Q: What does PW91 give for orthorhombic Co3Pt3Fe2 (Cmmm, no. 65) (at 20 GPa)?
A: The computed band gap is 0.00 eV.